First-principles data

| compound | symmetry | functional | result |
|---|---|---|---|
| Cs3IrF6 | P-1 | DFT-r2SCAN | ρ_calc 5.58 g/cm³; energy above the lowest-energy combination of other phases 1 meV/atom; atomization energy per atom 3.95 eV/atom |
| HfSiAs | P4/nmm | DFT-r2SCAN | ρ_calc 8.82 g/cm³; energy above the lowest-energy combination of other phases 21 meV/atom; atomization energy per atom 5.38 eV/atom; density of states at the Fermi level 0.30 per eV per atom |